Na2Li2TiS2O2 (space group C2/m, no. 12) / HSE / calculated smallest direct gap 1.190 eV / median optical transition energy E_med 5.923 eV
Nb3Ru2Mo3 (space group Immm, no. 71) / HSE / calculated energy gap 0.0 eV
NbV3O10 (space group P1), at 1.5 GPa / GGA-PBEsol / cell volume per atom 12 Å³ per atom
Ta4Mo3 (space group R3m, no. 160) / TM (remark: doubtful: it includes the strain energy of another functional's geometry) / formation enthalpy -0.1 eV/atom
Fe2Pd3Ni3 (space group Pmmm), -2% biaxial strain in the (001) plane / GGA-PBEsol / calculated energy gap 0.0 eV
Pt3Au2Ga2 (space group R-3m) / optB88-vdW / electronic density of states near the Fermi level (within about 0.2 eV) 0.404 states/eV per atom
In4N2PAs (space group Pmm2, no. 25) / r²SCAN / a 3.894 Å / length of lattice vector b 7.803 Å / c lattice constant 5.472 Å / ρ 5.924 g/cm3 / mean nearest-neighbour (NN) spacing 2.319 Å / min. N–1NN distance 2.247 Å
KNaSrCaI6 (space group R3, no. 146) / MACE-MPA-0 (machine-learned potential) / formation enthalpy -1.7 eV/atom
SrY2S3 (space group P-3m1, no. 164), P3m1 configuration, 17% heteroatomic pairs / r²SCAN / ρ 4.367 g/cm3 / mean nearest-neighbour (NN) spacing 2.819 Å / a 4.014 Å / c lattice constant 19.70 Å
AlB2-type TiB2 (space group P6/mmm), +3.38% shear strain between [1-100] and [11-20] / r²SCAN / mean nearest-neighbour (NN) spacing 1.936 Å / min. Ti–1NN distance 2.355 Å / longest Ti–X distance (X = first-shell neighbor) 2.396 Å
SrCaZr3O8 (space group Cm, no. 8) / LDA / effective mass of electrons 1.13 m_0
Ir2NbVO8 (space group Pmmm, no. 47) / BLYP / cell volume per atom 12 Å³ per atom
Ba2SnBi2 (space group Immm, no. 71) / MACE-MPA-0 (machine-learned potential) (remark: without LO-TO splitting) / highest phonon wavenumber at q = 0 (without LO–TO splitting) 97 cm-1
Mo2InC (space group P6_3/mmc, no. 194) / PBEsol+DMFT / highest long-lived on-site d-electron moment in the paramagnetic (PM) phase 0.122 μB / largest instantaneous d-shell moment m_inst 1.750 μB / quasiparticle mass enhancement factor m*/m_b 1.103
YAlB2O6 (space group R-3, no. 148) / GGA-PBEsol / ρ 3.998 g/cm3 / mean nearest-neighbour (NN) spacing 1.526 Å / a 4.702 Å / c lattice constant 15.19 Å / Y-site bond length averaged over the 6 nearest neighbours 2.288 Å
HfZr3Pb2As2 (space group P3m1) / r2SCAN+SOC / cell volume per atom 23 Å³ per atom
IrCo4Ni (space group P3m1, no. 156) / MS-PBEl / net spin moment 1.4 μB/atom
Be2Zn3S5 (space group R3m, no. 160), external pressure of 2.5 GPa / GGA-PBEsol / calculated smallest direct gap 2.848 eV
HfV2SSe5 (space group P3m1), on the lattice of HfZr2SSe5 / r2SCAN+D3(BJ) / net spin moment 0.2 μB/atom
BaSnF6 (space group Fm-3m, no. 225), +1.6% (111) biaxial strain / GW (G₀W₀@r2SCAN) / calculated energy gap 10.4 eV
Ni2PdCuIn2 (space group P3m1, no. 156) / MACE-MPA-0 (machine-learned potential) (remark: without LO-TO splitting) / highest phonon wavenumber at q = 0 (without LO–TO splitting) 197 cm-1
ordered Si1.5Sn0.5C (space group P3m1, no. 156), external pressure of 4 GPa / HSE / cell volume per atom 15 Å³ per atom
InGaNSb (space group P3m1, no. 156), external pressure of 6 GPa / GGA-PBEsol / electronic density of states near the Fermi level (within about 0.2 eV) 0.287 states/eV per atom
Nb2Pd4InGa (space group Pmmm, no. 47) / r²SCAN / a 2.902 Å / length of lattice vector b 5.853 Å / c lattice constant 7.548 Å / ρ 10.31 g/cm3 / mean nearest-neighbour (NN) spacing 2.755 Å / min. Nb–1NN distance 2.821 Å